ωB97M-V/C-PCM//B3LYP-D4 predicts that the aqueous oxidation of the Si-Si bond of SiH(OH)-SiH2 in the ring SiH(OH)(SiH2)5 (a cluster model of amorphous silicon) by peracetic acid (explicit solvation by 3 extra waters, 1 molar etchant, oxidation in more than one elementary step) (remark: this method missed its lab check; the change with temperature is unreliable) has a log10 of the pseudo-first-order Eyring rate constant per bond in s⁻¹ at 80 °C and 1 mol/L etchant of -2.5.
ωB97M-V/C-PCM//B3LYP-D4 gives the reaction Si(OH)3-OGa(OH)2(H2O) + HF (aqueous Si–O cleavage, Ga silicate cluster model) (3 additional explicit water molecules, 1 M etchant, associative mechanism) (remark: this method missed its lab check; the change with temperature is unreliable; the metal has fewer neighbors than in many solids, so may react far more easily than its film; the metal may hold too few waters; forms with a further bridge, which can be much lower, were left out) a log10 of the pseudo-first-order Eyring rate constant per bond in s⁻¹ at 80 °C and 1 mol/L etchant of 3.8.
PBE0-D3(BJ)/SMD//B3LYP-D4 predicts that the aqueous cleavage of the Ge-O bond of Ge(GeH3)(OH)2-OGeH3 (a cluster model of germanium's native oxide) by OH⁻ (3 further explicit waters, etchant at 1 mol/L, associative path) (remark: this method missed its lab check; the change with temperature is unreliable) has a log10 of the pseudo-first-order Eyring rate constant per bond in s⁻¹ at 80 °C and 1 mol/L etchant of 5.6.
PBE0-D3(BJ)/SMD//B3LYP-D4 predicts that the aqueous cleavage of the Si-O bond of Si(OSiH3)(OH)2-OSiH3 (a cluster model of SiO2) by acid hydrolysis with H3O⁺ (2 further explicit waters, etchant at 1 mol/L, associative path) (remark: this method missed its lab check; the change with temperature is unreliable; probably too high, as the hydronium must stay beside the bond) has a log10 of the pseudo-first-order Eyring rate constant per bond in s⁻¹ at 80 °C and 1 mol/L etchant of -1.4 and a log10 of the pseudo-first-order Eyring rate constant per bond in s⁻¹ at 160 °C and 1 mol/L etchant of -0.4.
r2SCAN-D4/SMD//B3LYP-D4 gives the aqueous oxidation of the Si-H bond of SiH3-H by H2SO5 (3 further explicit waters, etchant at 1 mol/L, its parts already together, one-step oxidation) (remark: this method missed its lab check; the change with temperature is unreliable; B3LYP-D4 and ωB97M-V disagree, so the saddle may be misplaced) a decadic logarithm of the Eyring–Polanyi rate per bond in s⁻¹ at 80 °C with the pre-formed etchant complex at 1 mol dm⁻³ of -1.2 and a decadic logarithm of the Eyring–Polanyi rate per bond in s⁻¹ at 130 °C with the pre-formed etchant complex at 1 mol dm⁻³ of -0.3.
PBE0-D3(BJ)/SMD//B3LYP-D4 predicts that the aqueous cleavage of the Zr-N bond of Zr(OH)3-NHZr(OH)3 (a cluster model of the oxidised surface of a nitride of Zr) by H2O2 (keeping its O-O bond) (3 further explicit waters, etchant at 1 mol/L, a path on which the metal first binds the new group) (remark: this method missed its lab check; the change with temperature is unreliable; the metal has fewer neighbors than in many solids, so may react far more easily than its film; the metal may hold too few waters; ωB97M-V's barriers on metals are below measured ones; forms with a further bridge, which can be much lower, were left out) has a log10 of the pseudo-first-order Eyring rate constant per bond in s⁻¹ at 80 °C and 1 mol/L etchant of 4.9.
PBE0-D3(BJ)/SMD//B3LYP-D4 predicts that cleavage of the Si–O bond in Si(CH3)F2-OSiH3, a molecular model of low-k organosilicate glass, by aqueous HF (3 additional explicit water molecules, 1 M etchant, associative mechanism) (remark: this method missed its lab check; the change with temperature is unreliable) has a log10 of the pseudo-first-order Eyring rate constant per bond in s⁻¹ at 80 °C and 1 mol/L etchant of 3.0.
PBE0-D3(BJ)/SMD//B3LYP-D4 predicts that the aqueous cleavage of the In-N bond of [In(OH)3-NH2]⁻ (a cluster model of InN in an alkali) by H3PO4 (3 further explicit waters, etchant at 1 mol/L, a path on which the metal first binds the new group) (remark: this method missed its lab check; the change with temperature is unreliable; the metal has fewer neighbors than in many solids, so may react far more easily than its film; the metal may hold too few waters; ωB97M-V's barriers on metals are below measured ones) has a log10 of the pseudo-first-order Eyring rate constant per bond in s⁻¹ at 80 °C and 1 mol/L etchant of 5.3 and a log10 of the pseudo-first-order Eyring rate constant per bond in s⁻¹ at 160 °C and 1 mol/L etchant of 6.7.